DFT results

* SrAu2In6 (P4/mmm): r2SCAN resistivity times mean free path along worst axis 26.5 ×10⁻¹⁶ Ω m²
* Ru2CrGa (P4/mmm): r2SCAN resistivity times mean free path along worst axis 166 ×10⁻¹⁶ Ω m²
* V2Co9Zn (P4/mmm): r2SCAN resistivity times mean free path along worst axis 22.0 ×10⁻¹⁶ Ω m², spin polarisation of current -43 %
* LaZn2P2 (P-3m1): r2SCAN resistivity times mean free path along worst axis 101 ×10⁻¹⁶ Ω m²
* BaSrMg2Ge2 (P4mm): r2SCAN resistivity times mean free path along worst axis 658 ×10⁻¹⁶ Ω m²
* Sr3Ir2C (C2/c): r2SCAN resistivity times mean free path along worst axis 91.1 ×10⁻¹⁶ Ω m²
* YScSe2 (R3m): r2SCAN resistivity times mean free path along worst axis 73.5 ×10⁻¹⁶ Ω m²
* Ca3Ga4Ge2 (C2/m): r2SCAN resistivity times mean free path along worst axis 48.3 ×10⁻¹⁶ Ω m²
* Y5Cu2Bi (I4/mcm): r2SCAN resistivity times mean free path along worst axis 28.1 ×10⁻¹⁶ Ω m²
* CaCuSi (P-6m2): r2SCAN resistivity times mean free path along worst axis 17.2 ×10⁻¹⁶ Ω m²
* Y4P2Se (R-3m): r2SCAN+rVV10 resistivity times mean free path along worst axis 63.9 ×10⁻¹⁶ Ω m²
* Mg3Ga (I4/mmm): r2SCAN resistivity times mean free path along worst axis 9.42 ×10⁻¹⁶ Ω m²